Calculated properties

amorphous Si3N4 with 4.3 F and 4.3 NH per nm², etch step ClF3(g) → ClF2 (on a further N) + F (on the site's own Si), with none of the surface's bonds parted (the first reaction of ClF3 near the Si-N back bond of (*N)SiF3; once the site has reacted with 2 HF), at a site with one Si that starts bonded to F at 1.57, F at 1.58, F at 1.58 and N at 1.67 Å, 1.16 nm² cell by r2SCAN+rVV10 (remark: this method missed its lab check on barriers; another bond may react more easily; its edge-sharing tetrahedra may be unusually reactive; one patch of a glass that a learned potential made; one site of one small amorphous model; the product is barely a minimum; the surface is metastable, as it has a lower form) → ΔE‡_rev 0.01 eV